[DFT-r2SCAN] Pd12In3Sn (space group P4/mmm): mean Bader basin volume (Pd) = 16.4 Å³, mean Bader basin volume (In) = 14.6 Å³, mean Bader basin volume (Sn) = 15.3 Å³
[DFT-r2SCAN] Ba4TiN4 (space group P-1): nearest neighbours (Ti–N) = 1.95 Å, nearest neighbours (Ba–N) = 2.64 Å
[DFT-r2SCAN] La3Ir2Ga4 (space group C2/m): states at the Fermi level = 0.68 per eV per atom
[DFT-r2SCAN] LiPaNS (space group R-3m, rhombohedral): electrons per atom (filled shells, Pa 6d) = 1.9, band centre from the valence band top (filled shells, Pa 6d) = -4.46 eV, electrons per atom (filled shells, Pa 5f) = 1.6, band centre from the valence band top (filled shells, Pa 5f) = -2.02 eV, electrons per atom (filled shells, N 2p) = 3.7, band centre from the valence band top (filled shells, N 2p) = -4.07 eV